gamma-TiAl [P4/mmm], (110) surface, 12.0 Å film by GGA-PBE => surface energy per unit area 1.63 J m-2
TiSb<sub>2</sub> (titanium diantimonide) [I4/mcm, no. 140], (101) facet, d<sub>slab</sub> = 11.0 Å by GGA-PBE => surface energy per unit area 0.89 J m-2
beta-MoB [Cmcm], (001) surface, 7.7 Å film by WC (remark: doubtful: it includes the strain energy of another functional's geometry) => surface energy per unit area 3.79 J m-2
thortveitite-type indium germanate, (110) facet, d<sub>slab</sub> = 5.2 Å by MACE-MPA-0 (machine-learned potential) => surface energy per unit area 0.79 J m-2
NbSb<sub>2</sub> (niobium diantimonide) [C2/m, no. 12], (010) facet, d<sub>slab</sub> = 7.2 Å by WC (remark: doubtful: it includes the strain energy of another functional's geometry) => surface energy per unit area 1.48 J m-2
V<sub>2</sub>CN [P4/mmm, no. 123], (110) facet, d<sub>slab</sub> = 10.3 Å by GGA-PBE => surface energy per unit area 1.04 J m-2
LuBa<sub>2</sub>Cu<sub>3</sub>O<sub>6</sub> [P4/mmm, no. 123], (101) facet, d<sub>slab</sub> = 10.9 Å by r²SCAN => surface energy per unit area 1.04 J m-2
Ti<sub>2</sub>NbN<sub>3</sub> [Immm, no. 71], (001) facet, d<sub>slab</sub> = 9.1 Å by r²SCAN (remark: doubtful: it includes the strain energy of another functional's geometry) => surface energy per unit area 2.76 J m-2
Ag<sub>2</sub>In [R-3m, no. 166], (11-20) facet, d<sub>slab</sub> = 7.8 Å by PW91 (remark: doubtful: it includes the strain energy of another functional's geometry) => surface energy per unit area 0.48 J m-2
FeCo2Ni3 [C2/m], (100) surface, 6.0 Å film by GGA-PBEsol => surface energy per unit area 2.35 J m-2
MgSnN<sub>2</sub> (magnesium tin nitride) [P3m1, no. 156], (11-20) facet, d<sub>slab</sub> = 6.9 Å by GGA-PBE => surface energy per unit area 1.25 J m-2
ZrN (zirconium mononitride) [P6<sub>3</sub>/mmc, no. 194], (10-10) facet, d<sub>slab</sub> = 5.5 Å by GGA-PBEsol => surface energy per unit area 2.27 J m-2